First-principles data

LDA run on TiWCr2N2(110) slab [#99], film thickness 4.1 Å finished: electron work function = 4.4 eV
LDA run on Cs2WClBr5 [#107] finished: density of states within about 0.4 eV of the Fermi energy = 0.841 states/eV per atom
HSE06 run on InGaP2 [Pmc21], (010) surface, 13.9 Å film finished: conduction band minimum below the vacuum level = 3.6 eV
r²SCAN run on scheelite LaNbO4, hafnium-on-niobium substitution (HfNb), 25% Hf doping finished: cell spin magnetic moment = 1 Bohr magnetons, maximum site-projected spin moment = 0.137 Bohr magnetons
r2SCAN+rVV10 run on YFeGe2 [#166] (remark: not the ground state) finished: density of states within about 0.4 eV of the Fermi energy = 0.520 states/eV per atom, spin polarization near the Fermi level = -44.86 %, maximum site-projected spin moment = 2.244 Bohr magnetons
r²SCAN run on TiS3 [#11], yttrium-on-titanium substitution (YTi), 1 in every 8 substituted (remark: doubtful: it includes the strain energy of another functional's geometry) finished: energy of substitution = -0.4 eV
mBEEF run on Rb4KH5 [R-3m], neutral Rb vacancy (site 2 of 2), 40-atom cell finished: cell spin magnetic moment = 0.998 Bohr magnetons, maximum site-projected spin moment = 0.047 Bohr magnetons
HSE06 run on NbMoPt14 [#123], neutral vacant platinum site (VPt) (site 3 of 5), cell size N_atoms = 32 finished: density of states within about 0.4 eV of the Fermi energy = 0.717 states/eV per atom